Computed values

Formula; System; Theory; Remark; Anharmonic frequency (Morse estimate) [cm-1]
alpha-cristobalite SiO2 (101) surface carrying 4.9 × 10¹⁴ single silanols/cm²; band of the O-H stretch of weakly hydrogen-bonded OH bonded to Si (one mode per cell) at the reacting site before the step O-HfCl3* + NH3 → O-HfCl2(NH2)* + HCl (earlier: HfCl4 binds at O-H and loses Cl as HCl), computational cell 1.6 nm² in area; r2SCAN+rVV10; "such values missed their lab check in r2SCAN+rVV10; rough for a hydrogen-bonded group"; 3591